First-principles data

Formula, Space group, Method, Result
triclinic PN2Cl5, "P1, triclinic", r²SCAN+D3(BJ), atomic volume 26 Å³/atom
tetragonal Nb2CoIrSi2, "P-4m2, tetragonal", SevenNet-0 (machine-learned potential), formation energy per atom -0.5 eV per atom
trigonal Hg2ZnSb2, "P3m1, trigonal", optB88-vdW, atomic volume 26 Å³/atom
orthorhombic RbCN, "Pmmn, orthorhombic", DFT (PBEsol), calculated energy gap 5.0 eV